Simulation summary

According to PBEsol, L12-ordered PtFe₃ (remark: doubtful: the cells may be in different spin or electronic states, so their differences needn't come from the stated change) has a bulk resistivity × MFP, directional mean of 6.229 10⁻¹⁶ Ω m².
At the PBE level, NiAl (P-6m2) (on the lattice of AgAl) shows a bulk resistivity × MFP, directional mean of 11.39 10⁻¹⁶ Ω m², a basal-plane ρλ of 14.54 10⁻¹⁶ Ω m² and a c-axis resistivity–mean free path product of 7.943 10⁻¹⁶ Ω m².
At the PBEsol level, tetragonal WSiC₂ (P4̄m2) shows a bulk resistivity × MFP, directional mean of 7.448 10⁻¹⁶ Ω m², a basal-plane ρλ of 7.032 10⁻¹⁶ Ω m², a c-axis resistivity–mean free path product of 8.446 10⁻¹⁶ Ω m², a Voigt-Reuss-Hill Poisson ratio ν_VRH of 0.358, a polycrystalline P-wave velocity of 6.153 km/s and a vt (polycrystal) of 2.894 km/s.
According to PBE, CuTaCo2 (P4/mmm) has a bulk resistivity × MFP, directional mean of 15.97 10⁻¹⁶ Ω m², a basal-plane ρλ of 13.55 10⁻¹⁶ Ω m² and a c-axis resistivity–mean free path product of 24.86 10⁻¹⁶ Ω m².
According to PBEsol, AgCo (R-3m) has a bulk resistivity × MFP, directional mean of 6.842 10⁻¹⁶ Ω m², a basal-plane ρλ of 6.231 10⁻¹⁶ Ω m² and a c-axis resistivity–mean free path product of 8.513 10⁻¹⁶ Ω m².
According to PBEsol, trigonal MoTiN (P3m1) has a bulk resistivity × MFP, directional mean of 11.26 10⁻¹⁶ Ω m², a basal-plane ρλ of 11.69 10⁻¹⁶ Ω m², a c-axis resistivity–mean free path product of 10.49 10⁻¹⁶ Ω m², a Voigt-Reuss-Hill Poisson ratio ν_VRH of 0.270, a polycrystalline P-wave velocity of 7.624 km/s and a vt (polycrystal) of 4.277 km/s.
According to PBEsol, trigonal NbSiC₂ (P3m1) has a bulk resistivity × MFP, directional mean of 10.22 10⁻¹⁶ Ω m², a basal-plane ρλ of 12.12 10⁻¹⁶ Ω m², a c-axis resistivity–mean free path product of 7.776 10⁻¹⁶ Ω m², a Voigt-Reuss-Hill Poisson ratio ν_VRH of 0.308, a polycrystalline P-wave velocity of 7.994 km/s and a vt (polycrystal) of 4.207 km/s.
At the PBEsol level, NbW3 (Pm-3m) (on the lattice of NbZn3) shows a bulk resistivity × MFP, directional mean of 4.041 10⁻¹⁶ Ω m².